crystal & symmetry & method & remark & mixing energy relative to MnPtSe₄ and MnPtS₄ in the P2/m structure [meV/atom] \\
\hline
MnPtSe₂S₂ & #10 & SCAN+rVV10 & not the ground state; doubtful: the cell and its end members may not have kept one structure & 7.732 \\